DFT results

cinnabar-type HgSe, sheared by +1.2% between the [11-20] and [1-100] axes | rev-vdW-DF2 | 50th-percentile optical transition energy: 2.928 eV | elastic strain energy: 0.179 meV/atom | σ<sub>shear</sub>: 0.180 GPa
C9H9ClO3 (space group P21), at 0.5 GPa | DFT-LDA | directionally averaged hole effective mass (harmonic mean): 2.403 mₑ
ErAuZn<sub>4</sub> (space group F-43m, #216) | r2SCAN meta-GGA | DOS near E<sub>F</sub> (about ±0.2 eV): 1.221 states/eV per atom | spin polarization ratio near the Fermi energy: -65.95 % | largest atomic spin magnetic moment: 2.736 μB
LaPdP (space group P6<sub>3</sub>/mmc, #194) | r2SCAN meta-GGA | DOS near E<sub>F</sub> (about ±0.2 eV): 0.220 states/eV per atom | arithmetic mean of the Voigt and Reuss shear moduli: 47.30 GPa | polycrystalline Young's modulus (Hill): 124.0 GPa | single-crystal elastic constant C11: 196.8 GPa | single-crystal elastic constant C12: 90.91 GPa | single-crystal elastic constant C13: 70.46 GPa
Y<sub>2</sub>Cu<sub>4</sub>As<sub>5</sub> (space group I4/mmm, #139), ε = +1.6% along [110], all other strain components zero | MS-PBEl | DOS near E<sub>F</sub> (about ±0.4 eV): 0.300 states/eV per atom
Li<sub>7</sub>Mg<sub>5</sub>Ni<sub>4</sub>Ag<sub>2</sub> (space group Cm, #8), -1% equibiaxial strain in (001) | GGA-PBEsol | DOS near E<sub>F</sub> (about ±0.4 eV): 0.410 states/eV per atom | elastic strain energy: 1.051 meV/atom | avg. in-plane stress (+ = tension): -1.117 GPa
Y2TaN3O (space group Immm) | HSE06 hybrid DFT | lattice parameter a: 3.875 Å | lattice constant b: 3.977 Å | c-axis length: 12.24 Å | density: 7.339 g cm⁻³ | nearest-neighbor distance averaged over all atoms: 2.057 Å | minimum distance from Y to its nearest neighbors: 2.181 Å
Ti3NbN (space group Pm-3m) | r2SCAN meta-GGA | density: 5.728 g cm⁻³ | nearest-neighbor distance averaged over all atoms: 2.259 Å | lattice parameter a: 4.172 Å | mean distance d<sub>avg</sub> of the 2 nearest atoms from the Ti site: 2.086 Å